Compound	Symmetry	Case	Functional	Remark	γ$_{surf}$ [J m-2]	experimental value
(100)-oriented MnP-type PtSi surface	-	5.6 Å thick film	DFT (r2SCAN)	-	1.60	-
ε-Cu3Sn	Pmmn	(100) surface, 6.4 Å film	DFT (LDA)	doubtful: it includes the strain energy of another functional's geometry	1.26	-
δ-TiH2	Fm-3m	(111) surface, 7.7 Å film	MACE-MPA-0 (machine-learned potential)	-	1.43	-
(0001)-oriented β-Si$_3$N$_4$ surface	-	4.4 Å thick film	DFT (PBEsol)	-	3.06	Si3N4 (phase not stated): mean surface energy = 1.8 J/m² (powder, clean, not oxidised)
(100)-oriented PtPdS$_2$ surface	P2/m	21.4 Å thick film	DFT (PBEsol)	doubtful: it includes the strain energy of another functional's geometry	0.69	-
rock-salt TiC	Fm-3m	(110) surface, 7.6 Å film	MEAM (force field)	-	3.86	TiC (Fm-3m): mean surface energy = 1.19 J/m² (polycrystal)
(001)-oriented MoNb$_2$Si$_6$ surface	C222	19.6 Å thick film	optB86b-vdW	doubtful: it includes the strain energy of another functional's geometry	2.43	-
(010)-oriented LiB$_2$C$_4$ surface	Amm2	11.8 Å thick film	DFT (PBEsol)	-	3.67	-
CoPtGeSi	P21	(001) surface, 5.5 Å film	DFT (PBEsol)	-	1.14	-
(010)-oriented WIrO$_5$ surface	Amm2	9.8 Å thick film	PET-OMat-S (machine-learned potential)	-	0.70	-
(10-10)-oriented 2H-ZnSe surface	-	10.5 Å thick film	revPBE+D3(BJ)	doubtful: it includes the strain energy of another functional's geometry	0.58	ZnSe (F-43m): surface energy = 0.6 J/m² ((110) face, fracture energy, fracture experiments)
(11-20)-oriented AlIn$_2$P$_2$Sb surface	P-3m1	3.8 Å thick film	DFT (PBEsol)	-	0.54	-